{"compound": "monoclinic ZrO2", "space_group": "P21/c", "system": "Rh on Zr's site, charge +2, spin 3/2, about C1 symmetry, nucleus: Zr with 7 O at 2.03 to 2.29 Å, 3.8 Å from the atom with the most spin", "method": "DD-PBE0 on HSE06 geometries", "remark": "not checked against measurements; a lower, rearranged state exists", "quadrupole interaction constant eQV_zz/h for zirconium-91 [MHz]": -43.4}